[HSE] YScAs2O8 [I-4m2], neutral O vacancy (site 2 of 2), 48-atom cell: average nearest-neighbor outward relaxation at the defect site = -0.260 Å, largest displacement of a host atom = 0.312 Å
[GGA-PBEsol] SnSi3C [Imm2], (010) surface, 5.6 Å film: surface energy per unit area = 1.23 J m-2